Calculated properties

## NbSe2Br2, two-dimensional crystal
DFT-PBEsol results
VBM depth below vacuum: 5.20 eV

## alpha-quartz SiO2 in P3_221, trigonal, (0001) slab, 9.2 Å film
LAK results
VBM depth below vacuum: 8.75 eV
lab value: SiO2 (amorphous): ionisation energy 9.4 eV

## AlInPSb in R3m, rhombohedral, (11-20) slab, 8.5 Å film
r²SCAN+D3(BJ) results
VBM depth below vacuum: 5.31 eV

## GeSiO4 in P2_1/c, monoclinic, (001) slab, 9.4 Å film
DFT-PBE results
VBM depth below vacuum: 7.10 eV

## Sc2S2Se in I-4m2, tetragonal, (100) slab, 7.6 Å film
DFT (LDA) results
VBM depth below vacuum: 5.84 eV

## PbBr2 in P6_3mc, hexagonal, two-dimensional crystal, 3 layers
HSE06@PBE results
remark: doubtful
VBM depth below vacuum: 7.49 eV

## SiGe in Imm2, orthorhombic, (010) slab, 11.9 Å film, hydrogen-capped
DFT-PBE results
VBM depth below vacuum: 4.52 eV

## Al3GaSb4 in R3m, rhombohedral, (11-20) slab, 4.4 Å film
r²SCAN+D3(BJ) results
VBM depth below vacuum: 5.26 eV

## zincospiroffite (Zn2Te3O8), (001) slab, 17.3 Å film
SCAN results
VBM depth below vacuum: 6.13 eV

## Ti2N2ClBr, sheet
DFT-r2SCAN results
remark: doubtful
VBM depth below vacuum: 6.53 eV

## GeTiO3 in R-3, rhombohedral, two-dimensional crystal, 2 layers
rev-vdW-DF2 results
VBM depth below vacuum: 5.55 eV

## rutile MgF2 in P4_2/mnm, tetragonal, (001) slab, 10.7 Å film
HSE06+D3(BJ) results
VBM depth below vacuum: 9.54 eV